Calculated properties

[r2SCAN meta-GGA] chalcopyrite BeGeAs2: mean phonon frequency (Be) = 487 cm-1, mean phonon frequency (Ge) = 200 cm-1, mean phonon frequency (As) = 184 cm-1
[HSE06 hybrid DFT] CsCl-type ScAg, Ag 3d5/2 core level: binding energy from the Fermi level = 366.60 eV
[HSE06 with spin–orbit coupling] Mg2InTaO6 (R3), electrons: highest power factor over relaxation time (300 K) = 13 ×10¹⁰ W/(m K² s), highest power factor over relaxation time (600 K) = 31 ×10¹⁰ W/(m K² s), highest power factor over relaxation time (900 K) = 41 ×10¹⁰ W/(m K² s)
[r2SCAN meta-GGA] Ag2GeO3 (Cmc21): elastic constant (C44) = 42.4 GPa, elastic constant (C55) = 16.2 GPa, elastic constant (C66) = 11.1 GPa